Simulation summary

We ran r2SCAN+rVV10 on the reaction O-[C3H9Si]* + Ru(EtCp)(dmpd) → O-Ru(EtCp)* + [C3H9Si]dmpd (Ru(EtCp)(dmpd) = (2,4-dimethylpentadienyl)(ethylcyclopentadienyl)ruthenium) at a full inhibitor layer of (dimethylamino)trimethylsilane (bound by SiMe3(NMe2) + H* → SiC3H9* + C2H7N; 0.7 per nm²) on model SiOCH: methylated a-SiO2, 2.8 Si-CH3 nm⁻², 1.4 OH nm⁻² (1.45 nm² surface unit cell) (remark: one patch of a glass that a learned potential made; the slab may have a lower form) and found that its Bader charge of the reacting O atom at the transition state is -1.62 e, its Bader charge of the reacting Si atom at the transition state is 2.88 e, its Bader charge of the reacting Ru atom at the transition state is 0.75 e and its Bader charge of the reacting C atom at the transition state is -0.24 e.